formula; symmetry; system; method; calculated energy band gap [eV]; measured
cubic SrTiO3; Pm-3m; +2.4% uniaxial strain along [111]; GW (G₀W₀@PBEsol); 3.3; unstrained SrTiO3 (perovskite, Pm-3m): band gap = 3.26 eV
rhombohedral Li₂TiMoO₆; R3, rhombohedral; -; DFT-LDA; 2.6; -
orthorhombic In₃AsSb₂; Imm2, orthorhombic; under uniaxial strain of +1.5% in the [100] direction, other dimensions fixed; GGA-PBE; 0.0; -
monoclinic SnSi₂O₆; C2, monoclinic; -; GGA-PBE; 3.2; -